Simulation summary

BiHf [Cmcm], (010) slab by r2SCAN → specific surface energy 0.6 J/m2
AgInSeTe [I2_12_12_1], (101) slab by r2SCAN+rVV10 → specific surface energy 0.4 J/m2
Fe3Ni2N [P4132], (110) surface by r2SCAN+rVV10 → specific surface energy 2.4 J/m2
NiAs-type titanium monoantimonide [P6_3/mmc], (11-23) slab by r2SCAN → specific surface energy 1.2 J/m2
BNb2 [I4/mcm], (211) slab by r2SCAN → specific surface energy 2.9 J/m2
Cd2MgSTe2 [Cmc2_1], (010) slab by r2SCAN+rVV10 → specific surface energy 0.5 J/m2
Co3Fe5 [Im-3m], (211) slab by RPBE → specific surface energy 2.4 J/m2
LaNi2SbSn [P4/nmm], (100) slab, treated as non-magnetic by r2SCAN → specific surface energy 1.1 J/m2